SiIn [Amm2] by HSE06 hybrid DFT (remark: doubtful: it relaxed to a cell whose proportions differ from the given one's by over 8%) => D(E) averaged from about 0.2 eV below to about 0.2 eV above EF 0.270 states/eV per atom
TiOsTl2 [F-43m] by DFT (PBEsol) => D(E) averaged from about 0.2 eV below to about 0.2 eV above EF 0.778 states/eV per atom, mean carrier speed at the Fermi energy 2.774 10⁵ m/s
Ti2Sn [I4/mmm], +3.6% shear strain between [001] and [100] by WC => D(E) averaged from about 0.2 eV below to about 0.2 eV above EF 1.090 states/eV per atom, mean carrier speed at the Fermi energy 1.852 10⁵ m/s
BaCu3O4 [Cmmm], +2% biaxial strain in the (010) plane by BEEF-vdW => D(E) averaged from about 0.2 eV below to about 0.2 eV above EF 0.279 states/eV per atom, spin polarisation in the vicinity of the Fermi level 8.97 %, maximum local spin moment 0.330 μ_B, strain energy 4.980 meV per atom, average in-plane stress (σxx + σyy)/2 (tensile > 0) 2.671 GPa
V2Pt3Zn [P4/mmm], +0.75% uniaxial strain along [001] by DFT-LDA => D(E) averaged from about 0.2 eV below to about 0.2 eV above EF 0.581 states/eV per atom, strain energy 0.602 meV per atom, σ (uniaxial, tension positive) 2.017 GPa
WGe [P213], uniaxial ε_[111] = -4.5%, ε⊥ = 0 by DFT (PBEsol) => D(E) averaged from about 0.2 eV below to about 0.2 eV above EF 0.592 states/eV per atom, strain energy 42.17 meV per atom, σ (uniaxial, tension positive) -20.70 GPa
TiTa2 [I4/mmm] by WC => D(E) averaged from about 0.2 eV below to about 0.2 eV above EF 1.857 states/eV per atom, mean carrier speed at the Fermi energy 3.244 10⁵ m/s
Ta2Si3C4Ge [I-4m2] by TM (remark: doubtful) => D(E) averaged from about 0.2 eV below to about 0.2 eV above EF 0.513 states/eV per atom
Fe7Al2 [P-3m1], +2.4% (0001) biaxial strain by r2SCAN-L => D(E) averaged from about 0.2 eV below to about 0.2 eV above EF 0.600 states/eV per atom, spin polarisation in the vicinity of the Fermi level -25.34 %, maximum local spin moment 2.466 μ_B, strain energy 12.94 meV per atom, average in-plane stress (σxx + σyy)/2 (tensile > 0) 8.556 GPa
Ni2Cd3 [P-3m1], at the lattice parameters of Pd2Cd3 by HSE06 hybrid DFT => D(E) averaged from about 0.2 eV below to about 0.2 eV above EF 0.405 states/eV per atom
Sr2Au2GeSi [P4mm] by OFR2 => D(E) averaged from about 0.2 eV below to about 0.2 eV above EF 0.570 states/eV per atom
CaAuSi [Pmma] by DFT (PBEsol) (remark: doubtful) => D(E) averaged from about 0.2 eV below to about 0.2 eV above EF 0.316 states/eV per atom